Calculated properties

rigid-ion Morse (force field) run on TiSiO4 (F-43m), started as I-4 finished: volume per atom = 20.0 A^3/atom
SCAN run on Mg3S2Se (Cm) finished: electron effective mass m* = 0.26 m_0